Relaxed structures from a DFT study of the reaction O-H* + SiMe2(OMe)2 → O-SiMe2(OMe)* + MeOH (first ligand exchange) on hydroxylated α-Al2O3(0001), with 15.3 bridging OH per nm²

They can include metastable forms, forms that only their symmetry keeps from distorting, and reference structures, such as a clean host or a free molecule. Many lattices were held, and may come from another functional. Learned potentials proposed many of the starting structures, and made any amorphous part.

A slab (49 Al, 4 C, 33 H, 86 O and 1 Si atoms), relaxed in r2SCAN+rVV10 with the first 35 atoms held:
173
Lattice="12.5758 0 0 -6.2879 10.891 0 0 0 25" pbc="T T F"
Al 0.001 0 6
Al 8.085 1.556 6
Al 3.594 3.112 6
Al -0.897 4.668 6
Al 7.187 6.224 6
Al 2.696 7.78 6
Al -1.796 9.335 6
O 11.002 0.59 6.137
O 1.299 1.069 6.137
O 3.871 1.453 6.137
O 6.511 2.146 6.137
O 9.383 2.625 6.137
O -0.621 3.009 6.137
O 2.019 3.702 6.137
O 4.892 4.181 6.137
O 7.464 4.565 6.137
O -2.472 5.258 6.137
O 0.401 5.737 6.137
O 2.972 6.121 6.137
O 5.612 6.814 6.137
O -4.091 7.293 6.137
O -1.519 7.677 6.137
O 1.121 8.369 6.137
O 3.994 8.848 6.137
O 6.565 9.233 6.137
O -3.37 9.925 6.137
O -0.498 10.404 6.137
O 2.074 10.788 6.137
Al 5.39 1.038 7.002
Al 0.899 2.594 7.002
Al 8.984 4.149 7.002
Al 4.492 5.705 7.002
Al 0.001 7.261 7.002
Al -4.49 8.817 7.002
Al 3.594 10.373 7.002
Al 2.695 0.519 7.279
Al 10.78 2.075 7.279
Al 6.289 3.631 7.277
Al 1.798 5.187 7.278
Al -2.694 6.743 7.279
Al 5.39 8.298 7.279
Al 0.899 9.854 7.278
O 4.276 0.067 8.279
O 6.788 0.56 8.277
O 9.599 0.932 8.277
O -0.215 1.622 8.28
O 2.296 2.114 8.276
O 5.108 2.487 8.277
O 7.87 3.178 8.279
O 10.381 3.671 8.278
O 0.615 4.043 8.277
O 3.378 4.733 8.275
O 5.89 5.226 8.275
O 8.7 5.6 8.278
O -1.115 6.291 8.279
O 1.396 6.784 8.274
O 4.21 7.155 8.275
O 6.972 7.847 8.279
O -3.093 8.339 8.277
O -0.283 8.712 8.276
O 2.479 9.402 8.278
O 4.991 9.894 8.277
O -4.774 10.267 8.279
Al 8.088 1.555 9.149
Al 3.594 3.111 9.145
Al 7.187 6.223 9.148
Al -1.794 9.335 9.148
Al -0.895 4.667 9.15
Al 2.696 7.777 9.151
Al -6.288 10.889 9.152
Al 5.389 1.039 9.606
Al 0.896 2.593 9.607
Al 8.982 4.151 9.606
Al 4.488 5.709 9.605
Al 0 7.262 9.606
Al -4.496 8.819 9.608
Al 3.591 10.37 9.609
O 2.962 6.341 10.442
O 8.361 0.123 10.461
O 11.187 0.478 10.465
O 1.111 0.964 10.465
O 3.87 1.678 10.459
O 6.696 2.034 10.465
O 9.196 2.522 10.464
O -0.621 3.232 10.463
O 2.203 3.587 10.462
O 4.708 4.076 10.457
O 7.464 4.79 10.461
O -2.287 5.145 10.466
O 0.209 5.628 10.456
O 5.802 6.7 10.461
O 8.302 7.188 10.462
O -1.517 7.903 10.462
O 1.302 8.26 10.462
O 3.802 8.739 10.461
O 6.562 9.456 10.464
O -3.186 9.814 10.466
O -0.684 10.301 10.462
Al 2.695 0.52 11.382
Al 10.782 2.072 11.383
Al 6.29 3.632 11.378
Al 1.795 5.188 11.38
Al -2.689 6.742 11.379
Al 5.382 8.294 11.395
Al 0.902 9.851 11.38
Al 12.553 0.016 11.722
Al 8.063 1.578 11.716
Al 3.573 3.133 11.708
Al -0.916 4.686 11.719
Al 7.169 6.246 11.712
Al 2.673 7.788 11.721
Al -1.819 9.358 11.712
O 4.217 7.323 12.535
O 6.945 0.442 12.612
H 4.824 0.605 12.639
O 9.603 1.105 12.566
O -0.422 1.54 12.628
O 2.456 2.001 12.611
O 5.116 2.66 12.561
O 7.662 3.101 12.626
O -2.04 3.554 12.611
H 8.421 3.711 12.641
O 0.623 4.215 12.575
O 3.178 4.659 12.601
O 6.051 5.114 12.615
H 3.919 5.292 12.607
O 8.71 5.769 12.564
O -1.315 6.213 12.624
O 1.538 6.66 12.576
H -0.55 6.818 12.632
O 6.773 7.771 12.619
O -2.936 8.221 12.609
H 7.521 8.396 12.63
O -0.282 8.892 12.577
O 2.271 9.318 12.624
O 5.128 9.782 12.594
H 3.041 9.916 12.639
O -4.766 10.436 12.566
O -2.218 10.879 12.624
H 0.33 2.159 12.651
H 7.379 0.151 13.419
H 2.874 1.702 13.423
H -1.621 3.261 13.425
H 6.483 4.796 13.414
H -2.508 7.923 13.417
H 5.444 9.48 13.45
H 9.768 1.385 13.467
H 5.284 2.923 13.467
H 0.79 4.521 13.47
H 8.885 6.04 13.465
H 1.844 6.398 13.455
H 4.372 7.336 13.489
H -0.155 9.243 13.459
H -4.609 10.712 13.47
H 3.514 3.98 14.736
H 6.493 7.218 14.822
H 1.77 8.357 14.908
H 0.264 7.454 15.181
O 4.537 6.905 15.318
O 1.964 6.339 15.38
C 1.291 7.593 15.529
C 5.917 6.865 15.681
C 3.691 4.179 15.799
H 6.237 5.844 15.926
H 4.711 3.879 16.059
Si 3.402 5.98 16.091
H 3.005 3.566 16.391
H 6.103 7.507 16.549
H 1.276 7.909 16.578
C 3.393 6.438 17.894
H 3.26 7.514 18.041
H 2.596 5.919 18.433
H 4.342 6.16 18.364

A slab (49 Al, 3 C, 29 H, 85 O and 1 Si atoms), relaxed in r2SCAN+rVV10 with the first 35 atoms held:
167
Lattice="12.5758 0 0 -6.2879 10.891 0 0 0 25" pbc="T T F"
Al 0.001 0 6
Al 8.085 1.556 6
Al 3.594 3.112 6
Al -0.897 4.668 6
Al 7.187 6.224 6
Al 2.696 7.78 6
Al -1.796 9.335 6
O 11.002 0.59 6.137
O 1.299 1.069 6.137
O 3.871 1.453 6.137
O 6.511 2.146 6.137
O 9.383 2.625 6.137
O -0.621 3.009 6.137
O 2.019 3.702 6.137
O 4.892 4.181 6.137
O 7.464 4.565 6.137
O -2.472 5.258 6.137
O 0.401 5.737 6.137
O 2.972 6.121 6.137
O 5.612 6.814 6.137
O -4.091 7.293 6.137
O -1.519 7.677 6.137
O 1.121 8.369 6.137
O 3.994 8.848 6.137
O 6.565 9.233 6.137
O -3.37 9.925 6.137
O -0.498 10.404 6.137
O 2.074 10.789 6.137
Al 5.391 1.038 7.002
Al 0.899 2.594 7.002
Al 8.984 4.149 7.002
Al 4.492 5.705 7.002
Al 0.001 7.261 7.002
Al -4.491 8.817 7.002
Al 3.594 10.373 7.002
Al 2.696 0.519 7.277
Al 10.78 2.075 7.278
Al 6.289 3.631 7.277
Al 1.798 5.188 7.28
Al -2.694 6.742 7.278
Al 5.39 8.298 7.279
Al 0.9 9.854 7.277
O 4.278 0.066 8.275
O 6.789 0.56 8.275
O 9.599 0.931 8.277
O -0.214 1.623 8.276
O 2.297 2.115 8.274
O 5.108 2.487 8.276
O 7.869 3.178 8.278
O 10.38 3.672 8.273
O 0.618 4.046 8.277
O 3.376 4.737 8.283
O 5.888 5.225 8.272
O 8.7 5.6 8.275
O -1.111 6.289 8.279
O 1.4 6.784 8.281
O 4.203 7.152 8.286
O 6.971 7.846 8.276
O -3.092 8.338 8.273
O -0.278 8.71 8.278
O 2.476 9.402 8.281
O 4.991 9.894 8.275
O -4.773 10.268 8.275
Al 0.002 0.001 9.147
Al 8.088 1.556 9.149
Al 3.595 3.11 9.147
Al -0.896 4.665 9.147
Al 7.185 6.221 9.146
Al -1.792 9.334 9.143
Al 2.692 7.782 9.161
Al 5.392 1.037 9.603
Al 0.898 2.597 9.607
Al 8.983 4.151 9.604
Al 4.482 5.706 9.612
Al 0.001 7.26 9.609
Al -4.492 8.818 9.602
Al 3.592 10.374 9.607
O -0.628 3.235 10.444
O 5.804 6.699 10.45
O 8.362 0.12 10.461
O 11.188 0.48 10.462
O 1.113 0.966 10.46
O 3.874 1.673 10.457
O 6.699 2.031 10.463
O 9.197 2.52 10.46
O 2.211 3.583 10.462
O 4.711 4.073 10.459
O 7.465 4.789 10.458
O -2.284 5.148 10.457
O 0.225 5.644 10.477
O 2.95 6.338 10.494
O 8.298 7.188 10.456
O -1.523 7.901 10.452
O 1.306 8.247 10.485
O 3.801 8.742 10.456
O 6.567 9.461 10.452
O -3.185 9.815 10.457
O -0.681 10.299 10.454
Al 2.696 0.517 11.379
Al 10.783 2.078 11.38
Al 6.296 3.629 11.377
Al 1.799 5.161 11.419
Al -2.698 6.74 11.373
Al 5.398 8.305 11.361
Al 0.904 9.851 11.382
Al 12.555 0.027 11.717
Al 8.066 1.574 11.717
Al 3.584 3.119 11.709
Al -0.915 4.691 11.71
Al 7.164 6.246 11.713
Al 2.68 7.783 11.742
Al -1.82 9.356 11.701
O 0.618 4.212 12.532
O 4.26 7.322 12.501
O -0.279 8.877 12.543
O 6.945 0.436 12.607
H 4.829 0.596 12.637
O 9.608 1.103 12.562
O -0.42 1.552 12.618
O 2.461 1.995 12.608
H 0.325 2.18 12.635
O 5.126 2.648 12.557
O 7.666 3.097 12.622
O -2.044 3.563 12.599
H 8.427 3.706 12.639
O 3.193 4.639 12.612
O 6.049 5.108 12.612
H 3.938 5.266 12.612
O 8.707 5.769 12.556
O -1.324 6.22 12.612
H -0.604 6.874 12.599
O 6.77 7.772 12.613
O -2.947 8.226 12.591
H 7.529 8.381 12.636
O 2.281 9.316 12.634
O 5.144 9.783 12.596
H 3.042 9.926 12.649
O -4.767 10.439 12.559
O -2.214 10.872 12.619
O 1.634 6.681 12.796
H 7.348 0.151 13.432
H 2.873 1.692 13.422
H -1.645 3.293 13.431
H 6.479 4.806 13.417
H 4.487 7.467 13.417
H -2.571 7.949 13.43
H -0.162 9.163 13.45
H 5.537 9.476 13.418
H 9.78 1.369 13.466
H 5.301 2.908 13.462
H 0.743 4.456 13.468
H 8.883 6.02 13.463
H -4.604 10.705 13.465
Si 1.676 6.615 14.43
H 2.878 3.947 14.924
H 4.116 6.229 14.933
H -0.552 7.622 14.911
O 1.156 5.115 14.951
H 3.656 7.945 15.13
H 0.763 8.821 15.113
C 3.325 6.909 15.261
C 0.473 7.775 15.255
C 1.982 4.113 15.531
H 1.405 3.185 15.568
H 3.191 6.761 16.338
H 0.492 7.579 16.332
H 2.267 4.39 16.551

A slab (49 Al, 3 C, 29 H, 85 O and 1 Si atoms), relaxed in r2SCAN+rVV10 with the first 35 atoms held:
167
Lattice="12.5758 0 0 -6.2879 10.891 0 0 0 25" pbc="T T F"
Al 0.001 0 6
Al 8.085 1.556 6
Al 3.594 3.112 6
Al -0.897 4.668 6
Al 7.187 6.224 6
Al 2.696 7.78 6
Al -1.796 9.335 6
O 11.002 0.59 6.137
O 1.299 1.069 6.137
O 3.871 1.453 6.137
O 6.511 2.146 6.137
O 9.383 2.625 6.137
O -0.621 3.009 6.137
O 2.019 3.702 6.137
O 4.892 4.181 6.137
O 7.464 4.565 6.137
O -2.472 5.258 6.137
O 0.401 5.737 6.137
O 2.972 6.121 6.137
O 5.612 6.814 6.137
O -4.091 7.293 6.137
O -1.519 7.677 6.137
O 1.121 8.369 6.137
O 3.994 8.848 6.137
O 6.565 9.233 6.137
O -3.37 9.925 6.137
O -0.498 10.404 6.137
O 2.074 10.789 6.137
Al 5.391 1.038 7.002
Al 0.899 2.594 7.002
Al 8.984 4.149 7.002
Al 4.492 5.705 7.002
Al 0.001 7.261 7.002
Al -4.491 8.817 7.002
Al 3.594 10.373 7.002
Al 2.696 0.519 7.276
Al 10.78 2.075 7.278
Al 6.289 3.631 7.277
Al 1.798 5.188 7.28
Al -2.694 6.742 7.278
Al 5.39 8.298 7.28
Al 0.9 9.855 7.277
O 4.277 0.066 8.275
O 6.789 0.56 8.275
O 9.599 0.932 8.277
O -0.215 1.622 8.276
O 2.297 2.114 8.272
O 5.108 2.487 8.276
O 7.869 3.179 8.278
O 10.38 3.672 8.274
O 0.617 4.046 8.277
O 3.377 4.738 8.282
O 5.889 5.225 8.272
O 8.701 5.6 8.277
O -1.111 6.289 8.28
O 1.399 6.784 8.282
O 4.203 7.152 8.286
O 6.971 7.846 8.276
O -3.092 8.338 8.274
O -0.279 8.71 8.278
O 2.476 9.402 8.281
O 4.991 9.894 8.275
O -4.773 10.267 8.275
Al 0.002 0 9.147
Al 8.088 1.556 9.148
Al 3.594 3.109 9.146
Al -0.896 4.664 9.149
Al 7.184 6.221 9.146
Al -1.792 9.334 9.142
Al 2.693 7.782 9.162
Al 5.392 1.038 9.603
Al 0.898 2.595 9.606
Al 8.983 4.152 9.605
Al 4.482 5.706 9.612
Al 0.001 7.26 9.609
Al -4.492 8.818 9.602
Al 3.592 10.373 9.607
O -0.628 3.234 10.444
O 8.362 0.122 10.46
O 11.188 0.479 10.461
O 1.113 0.964 10.459
O 3.874 1.672 10.456
O 6.699 2.033 10.463
O 9.197 2.522 10.461
O 2.214 3.582 10.451
O 4.712 4.074 10.457
O 7.465 4.789 10.46
O -2.283 5.147 10.464
O 0.224 5.643 10.478
O 2.949 6.339 10.493
O 5.804 6.7 10.45
O 8.299 7.188 10.457
O -1.522 7.9 10.454
O 1.304 8.248 10.486
O 3.8 8.74 10.457
O 6.566 9.46 10.453
O -3.185 9.815 10.457
O -0.681 10.299 10.453
Al 2.696 0.516 11.382
Al 10.783 2.078 11.377
Al 6.294 3.63 11.38
Al 1.803 5.158 11.41
Al -2.698 6.741 11.374
Al 5.395 8.304 11.365
Al 0.905 9.853 11.38
Al 12.555 0.025 11.717
Al 8.066 1.577 11.717
Al 3.582 3.119 11.707
Al -0.907 4.689 11.714
Al 7.163 6.246 11.712
Al 2.676 7.782 11.745
Al -1.819 9.358 11.7
O 0.632 4.201 12.52
O 4.255 7.323 12.504
O -0.279 8.883 12.548
O 6.946 0.438 12.606
H 4.821 0.603 12.641
O 9.609 1.107 12.562
O -0.419 1.551 12.616
O 2.451 1.995 12.595
H 0.332 2.173 12.626
O 5.122 2.65 12.558
O 7.666 3.099 12.623
O -2.034 3.563 12.608
H 8.423 3.711 12.644
O 3.183 4.634 12.608
O 6.047 5.11 12.61
H 3.927 5.26 12.617
O 8.706 5.772 12.563
O -1.315 6.223 12.617
H -0.595 6.878 12.592
O 6.769 7.771 12.614
O -2.943 8.226 12.594
H 7.524 8.385 12.637
O 2.283 9.32 12.629
O 5.14 9.784 12.594
H 3.047 9.925 12.642
O -4.768 10.435 12.559
O -2.216 10.872 12.619
O 1.622 6.684 12.796
H 7.354 0.157 13.43
H 2.833 1.727 13.436
H -1.616 3.261 13.421
H 6.468 4.81 13.421
H 4.482 7.43 13.426
H -2.554 7.951 13.428
H -0.169 9.205 13.443
H 5.521 9.478 13.422
H 9.776 1.374 13.466
H 5.277 2.918 13.465
H 0.837 4.386 13.454
H 8.856 6.059 13.464
H -4.601 10.698 13.465
Si 1.64 6.623 14.43
H 4.017 5.956 14.841
O 1.013 5.162 14.949
H -1.065 5.323 14.888
H -0.446 7.904 15.009
H 1.016 8.933 15.018
C 3.315 6.687 15.249
H 3.76 7.688 15.209
C 0.617 7.945 15.264
C -0.261 4.983 15.552
H -0.386 3.915 15.753
H 3.17 6.452 16.309
H 0.699 7.826 16.35
H -0.325 5.52 16.504

A slab (49 Al, 3 C, 29 H, 85 O and 1 Si atoms), relaxed in r2SCAN+rVV10 with the first 35 atoms held:
167
Lattice="12.5758 0 0 -6.2879 10.891 0 0 0 25" pbc="T T F"
Al 0.001 0 6
Al 8.085 1.556 6
Al 3.594 3.112 6
Al -0.897 4.668 6
Al 7.187 6.224 6
Al 2.696 7.78 6
Al -1.796 9.335 6
O 11.002 0.59 6.137
O 1.299 1.069 6.137
O 3.871 1.453 6.137
O 6.511 2.146 6.137
O 9.383 2.625 6.137
O -0.621 3.009 6.137
O 2.019 3.702 6.137
O 4.892 4.181 6.137
O 7.464 4.565 6.137
O -2.472 5.258 6.137
O 0.401 5.737 6.137
O 2.972 6.121 6.137
O 5.612 6.814 6.137
O -4.091 7.293 6.137
O -1.519 7.677 6.137
O 1.121 8.369 6.137
O 3.994 8.848 6.137
O 6.565 9.233 6.137
O -3.37 9.925 6.137
O -0.498 10.404 6.137
O 2.074 10.789 6.137
Al 5.391 1.038 7.002
Al 0.899 2.594 7.002
Al 8.984 4.149 7.002
Al 4.492 5.705 7.002
Al 0.001 7.261 7.002
Al -4.491 8.817 7.002
Al 3.594 10.373 7.002
Al 2.695 0.519 7.277
Al 10.78 2.074 7.278
Al 6.289 3.631 7.277
Al 1.798 5.188 7.28
Al -2.694 6.742 7.277
Al 5.389 8.299 7.281
Al 0.9 9.855 7.277
O 4.278 0.068 8.275
O 6.789 0.562 8.275
O 9.6 0.932 8.276
O -0.214 1.622 8.279
O 2.297 2.114 8.275
O 5.108 2.488 8.277
O 7.87 3.178 8.278
O 10.381 3.671 8.273
O 0.617 4.046 8.279
O 3.375 4.735 8.282
O 5.887 5.224 8.273
O 8.7 5.599 8.274
O -1.11 6.289 8.28
O 1.399 6.783 8.28
O 4.203 7.151 8.286
O 6.971 7.847 8.275
O -3.091 8.34 8.272
O -0.278 8.711 8.276
O 2.476 9.403 8.279
O 4.991 9.895 8.275
O -4.774 10.268 8.276
Al 8.089 1.556 9.149
Al 3.594 3.11 9.145
Al -0.897 4.664 9.147
Al 7.184 6.221 9.143
Al -1.792 9.335 9.14
Al 2.693 7.784 9.161
Al -6.287 10.889 9.154
Al 5.395 1.04 9.604
Al 0.896 2.592 9.607
Al 8.982 4.151 9.603
Al 4.482 5.707 9.614
Al 0.005 7.261 9.607
Al -4.494 8.821 9.602
Al 3.593 10.372 9.608
O 8.308 7.188 10.446
O 8.362 0.125 10.457
O 11.188 0.479 10.465
O 1.112 0.966 10.466
O 3.874 1.674 10.459
O 6.697 2.039 10.465
O 9.198 2.523 10.462
O -0.625 3.236 10.453
O 2.209 3.581 10.462
O 4.702 4.075 10.464
O 7.467 4.792 10.456
O -2.283 5.147 10.456
O 0.223 5.641 10.48
O 2.944 6.328 10.487
O 5.805 6.699 10.453
O -1.518 7.903 10.451
O 1.308 8.244 10.482
O 3.802 8.74 10.452
O 6.565 9.461 10.455
O -3.182 9.817 10.456
O -0.678 10.301 10.454
Al 2.694 0.517 11.378
Al 10.782 2.074 11.38
Al 6.294 3.644 11.385
Al 1.794 5.162 11.397
Al -2.692 6.745 11.368
Al 5.395 8.297 11.391
Al 0.913 9.849 11.376
Al 12.55 0.012 11.73
Al 8.062 1.583 11.717
Al 3.592 3.118 11.705
Al -0.924 4.69 11.712
Al 7.187 6.258 11.704
Al 2.707 7.777 11.741
Al -1.814 9.36 11.697
O -0.275 8.883 12.55
O 6.948 0.437 12.609
H 4.838 0.597 12.631
O 9.604 1.108 12.563
O -0.423 1.544 12.623
O 2.472 1.995 12.625
H 0.333 2.158 12.639
O 5.13 2.657 12.563
O 7.66 3.107 12.623
O -2.042 3.559 12.606
H 8.416 3.72 12.648
O 0.608 4.232 12.555
O 3.196 4.648 12.583
O 6.049 5.142 12.591
O 8.721 5.769 12.553
O -1.322 6.224 12.605
H 4.455 6.419 12.641
H -0.595 6.87 12.585
O 4.263 7.368 12.56
O 6.8 7.78 12.597
O -2.94 8.231 12.587
H 7.552 8.397 12.613
O 2.285 9.32 12.614
O 5.125 9.775 12.587
H 3.052 9.922 12.638
O -4.761 10.441 12.557
O -2.208 10.876 12.619
O 1.635 6.705 12.802
H 7.373 0.147 13.422
H 2.913 1.647 13.407
H -1.63 3.269 13.425
H 6.415 4.884 13.441
H -2.566 7.964 13.43
H -0.173 9.212 13.443
H 5.407 9.393 13.423
H 9.774 1.372 13.468
H 5.32 2.918 13.465
H 0.759 4.435 13.489
H 2.836 4.557 13.474
H 8.878 6.047 13.456
H -4.608 10.678 13.472
Si 1.671 6.786 14.427
H -0.767 7.223 14.773
O 1.644 5.153 14.871
H 3.31 8.552 14.895
H 4.074 6.977 15.066
C 0.167 7.537 15.245
C 3.155 7.534 15.258
H 0.216 8.63 15.275
H 1.733 3.62 16.219
C 1.751 4.713 16.215
H 0.145 7.212 16.291
H 2.977 7.577 16.34
H 2.689 5.053 16.667
H 0.914 5.075 16.822

A slab (49 Al, 3 C, 29 H, 85 O and 1 Si atoms), relaxed in r2SCAN+rVV10 with the first 35 atoms held:
167
Lattice="12.5758 0 0 -6.2879 10.891 0 0 0 25" pbc="T T F"
Al 0.001 0 6
Al 8.085 1.556 6
Al 3.594 3.112 6
Al -0.897 4.668 6
Al 7.187 6.224 6
Al 2.696 7.78 6
Al -1.796 9.335 6
O 11.002 0.59 6.137
O 1.299 1.069 6.137
O 3.871 1.453 6.137
O 6.511 2.146 6.137
O 9.383 2.625 6.137
O -0.621 3.009 6.137
O 2.019 3.702 6.137
O 4.892 4.181 6.137
O 7.464 4.565 6.137
O -2.472 5.258 6.137
O 0.401 5.737 6.137
O 2.972 6.121 6.137
O 5.612 6.814 6.137
O -4.091 7.293 6.137
O -1.519 7.677 6.137
O 1.121 8.369 6.137
O 3.994 8.848 6.137
O 6.565 9.233 6.137
O -3.37 9.925 6.137
O -0.498 10.404 6.137
O 2.074 10.788 6.137
Al 5.39 1.038 7.002
Al 0.899 2.594 7.002
Al 8.984 4.149 7.002
Al 4.492 5.705 7.002
Al 0.001 7.261 7.002
Al -4.49 8.817 7.002
Al 3.594 10.373 7.002
Al 2.695 0.519 7.277
Al 10.78 2.075 7.278
Al 6.289 3.632 7.278
Al 1.797 5.188 7.281
Al -2.694 6.742 7.278
Al 5.39 8.299 7.28
Al 0.899 9.854 7.278
O 4.277 0.066 8.275
O 6.789 0.56 8.276
O 9.599 0.932 8.278
O -0.214 1.623 8.277
O 2.297 2.115 8.274
O 5.108 2.487 8.276
O 7.869 3.178 8.279
O 10.38 3.672 8.273
O 0.617 4.046 8.278
O 3.376 4.737 8.284
O 5.888 5.225 8.272
O 8.7 5.6 8.275
O -1.111 6.289 8.28
O 1.399 6.784 8.282
O 4.203 7.152 8.287
O 6.97 7.847 8.276
O -3.093 8.338 8.273
O -0.279 8.71 8.278
O 2.476 9.402 8.281
O 4.991 9.894 8.276
O -4.773 10.268 8.275
Al 0.002 0.001 9.148
Al 8.088 1.555 9.15
Al 3.594 3.109 9.147
Al -0.896 4.665 9.149
Al 7.184 6.221 9.145
Al -1.793 9.334 9.142
Al 2.692 7.783 9.161
Al 5.392 1.037 9.603
Al 0.897 2.597 9.608
Al 8.982 4.151 9.604
Al 4.481 5.706 9.613
Al 0.001 7.26 9.609
Al -4.492 8.818 9.602
Al 3.592 10.374 9.607
O -0.628 3.235 10.446
O 5.804 6.699 10.45
O 8.362 0.12 10.462
O 11.188 0.479 10.463
O 1.113 0.966 10.461
O 3.873 1.673 10.457
O 6.699 2.031 10.463
O 9.197 2.52 10.461
O 2.211 3.583 10.462
O 4.712 4.073 10.458
O 7.465 4.788 10.458
O -2.284 5.147 10.458
O 0.224 5.643 10.479
O 2.949 6.339 10.494
O 8.297 7.188 10.456
O -1.523 7.901 10.452
O 1.306 8.248 10.485
O 3.801 8.742 10.457
O 6.566 9.461 10.453
O -3.186 9.815 10.457
O -0.681 10.299 10.454
Al 2.696 0.517 11.38
Al 10.782 2.079 11.382
Al 6.296 3.629 11.378
Al 1.798 5.162 11.419
Al -2.699 6.74 11.374
Al 5.397 8.304 11.362
Al 0.904 9.851 11.382
Al 12.554 0.026 11.718
Al 8.066 1.574 11.718
Al 3.584 3.12 11.708
Al -0.914 4.691 11.713
Al 7.164 6.246 11.713
Al 2.679 7.783 11.743
Al -1.821 9.356 11.701
O 0.62 4.214 12.534
O 4.259 7.32 12.501
O -0.279 8.878 12.543
O 6.945 0.436 12.607
H 4.827 0.598 12.638
O 9.608 1.104 12.564
O -0.421 1.551 12.618
O 2.46 1.996 12.608
H 0.326 2.177 12.635
O 5.125 2.648 12.558
O 7.666 3.098 12.623
O -2.042 3.563 12.602
H 8.425 3.707 12.64
O 3.194 4.641 12.608
O 6.048 5.108 12.612
H 3.939 5.268 12.608
O 8.706 5.768 12.557
O -1.325 6.221 12.612
H -0.605 6.874 12.596
O 6.769 7.77 12.613
O -2.948 8.227 12.59
H 7.528 8.38 12.636
O 2.28 9.316 12.635
O 5.143 9.782 12.597
H 3.041 9.925 12.65
O -4.767 10.439 12.56
O -2.215 10.872 12.619
O 1.63 6.682 12.796
H 7.351 0.149 13.43
H 2.868 1.695 13.425
H -1.641 3.291 13.432
H 6.478 4.806 13.418
H 4.488 7.461 13.417
H -2.573 7.953 13.432
H -0.164 9.165 13.449
H 5.534 9.477 13.42
H 9.777 1.374 13.467
H 5.299 2.909 13.463
H 0.761 4.439 13.472
H 8.882 6.022 13.463
H -4.604 10.701 13.466
Si 1.657 6.624 14.43
H 2.913 3.924 14.859
H -0.618 7.54 14.872
O 1.205 5.103 14.957
H 4.097 6.332 14.991
H 3.585 8.045 15.074
H 0.641 8.782 15.152
C 3.283 7.01 15.266
C 0.391 7.72 15.25
C 2.078 4.139 15.532
H 1.503 3.224 15.694
H 3.137 6.922 16.349
H 0.389 7.489 16.32
H 2.459 4.487 16.498
